First-principles data

With HSE06, we obtain for In<sub>7</sub>GaAl<sub>2</sub>P<sub>6</sub>As<sub>4</sub> (space group #5) an average distance between In and its 4 nearest neighbours of 2.564 Å and an average distance between Ga and its 4 nearest neighbours of 2.436 Å.
Calculations on Pd<sub>7</sub>AuAl<sub>8</sub> (space group #8) with PET-OMat-S (machine-learned potential) yield a formation energy of -0.70 eV per atom.
With r²SCAN, we obtain for Ga<sub>4</sub>Al<sub>3</sub>N<sub>7</sub> (space group #160) a formation energy of -1.09 eV per atom.
With PBEsol, we obtain for Zn substituting for Fe in Fe2PtPdSi2 (space group P4mm) (1 in 8) a DOS near E<sub>F</sub> (about ±0.4 eV) of 0.660 states/eV per atom, a spin polarization near the Fermi level of -64.30 %, a net spin magnetisation per cell of 10.69 μ_B and a maximum site-projected spin moment of 1.969 μ_B.
With r2SCAN+rVV10, we obtain for a (100)-oriented surface of RbAgO<sub>2</sub> (space group #63) (7.0 Å film) a calculated minimum vertical band gap of 0.922 eV.
Calculations on Sc<sub>3</sub>Ir<sub>2</sub>Ni (space group #123) with WC yield a calculated band gap of 0.00 eV.
With TPSS, we obtain for Mg<sub>6</sub>S<sub>5</sub>Te (space group #21) a calculated band gap of 2.71 eV.
Calculations on a Si-for-Al substitution (next to 4 Al and 8 Ti) in Ti<sub>3</sub>TaAl<sub>4</sub> (space group #123) (1 in 16) with r²SCAN yield a DOS near E<sub>F</sub> (about ±0.4 eV) of 0.673 states/eV per atom.
Calculations on a Bi-for-Fe substitution in iron trigallide (space group #136) (1 in 8) with r²SCAN (remark: doubtful: the moment doesn't fit the electron count, so bands are partly filled on this k-mesh) yield a net spin magnetisation per cell of 6.587 μ_B and a maximum site-projected spin moment of 1.616 μ_B.
Calculations on an In-for-Co substitution in L12 TaCo<sub>3</sub> (space group #221) (1 in 24) with PET-OMat-S (machine-learned potential) yield a substitution energy E<sub>sub</sub> of 1.42 eV.
With mTASK, we obtain for a Re-for-Ge substitution in scheelite-type zirconium germanate (1 in 8) a net spin magnetisation per cell of 0.997 μ_B and a maximum site-projected spin moment of 0.864 μ_B.
Calculations on a Ti-for-Nb substitution (6-fold site) in LuAlNb<sub>2</sub>O<sub>8</sub> (space group #1) (1 in 6) with HSE06 yield a substitution energy E<sub>sub</sub> of 1.72 eV.
With SCAN+rVV10, we obtain for a two-dimensional structure of Cu<sub>2</sub>CrSe<sub>4</sub> a conduction band minimum below the vacuum level of 4.84 eV.
With PBEsol, we obtain for neutral antisite Al on the Ti sublattice in TiRuNiAl (space group #216) (32-atom cell, from the pure elements) a formation energy of -0.01 eV.
With PET-MAD-S 1.6 (machine-learned potential), we obtain for substitutional Zn (11-fold site) in omega-phase titanium (1 in 36) a substitution energy E<sub>sub</sub> of -0.17 eV.
With r²SCAN, we obtain for a Br-for-S substitution (site 1 of 2) in SnHgS<sub>2</sub> (space group #156) (1 in 18) an a of 3.675 Å, a lattice parameter c of 9.804 Å, a mean distance between the dopant and its 3 nearest neighbours of 2.893 Å and a ΔV/V (per-atom volumes) of 2.109 %.
Calculations on neutral antisite Sb on the P sublattice (site 4 of 6) in Ga<sub>3</sub>Al<sub>4</sub>P<sub>6</sub>Sb (space group #160) (42-atom cell, from the pure elements) with r²SCAN yield a formation energy of 0.91 eV.
Calculations on a (001)-oriented surface of Ca<sub>5</sub>Pt<sub>2</sub> (space group #15) (11.2 Å film) with r2SCAN+SOC yield a DOS near E<sub>F</sub> (about ±0.2 eV) of 0.497 states/eV per atom.
Calculations on a (11-20)-oriented surface of V<sub>3</sub>PO<sub>7</sub> (space group #160) (4.0 Å film) with HISS yield a calculated band gap of 1.80 eV.
Calculations on a (110)-oriented surface of RuPtNi<sub>2</sub> (space group #123) (7.4 Å film) with r²SCAN yield an E<sub>vac</sub> − E<sub>F</sub> of 5.12 eV.
Calculations on MnCu<sub>3</sub>Al<sub>6</sub> (space group #156) with PBEsol yield a magnetic moment of 0.15 μB per atom.
Calculations on a neutral Se-on-Hg antisite (next to 4 S) in Hg2Zn2S3Se (space group Cm) (32-atom cell) with vdW-DF3-opt2 yield a calculated E<sub>gap</sub> (HOMO-LUMO) of 0.062 eV.
With LDA, we obtain for AgCu2Al2In2 (space group Amm2) a DOS near E<sub>F</sub> (about ±0.4 eV) of 0.361 states/eV per atom.
With r²SCAN, we obtain for the (101) surface of Zr4NiCu (space group P4/mcc) (6.0 Å film) a DOS near E<sub>F</sub> (about ±0.2 eV) of 1.155 states/eV per atom.